r2SCAN run on Nb2MnIn [P4/mmm], (001) in-plane biaxial strain of -1.5% finished: density of states within about 0.2 eV of the Fermi level = 0.672 states/eV per atom, mean Fermi velocity = 3.973 10⁵ m/s, energy relative to the unstrained cell = 8.738 meV/atom, mean in-plane stress, positive in tension = -5.522 GPa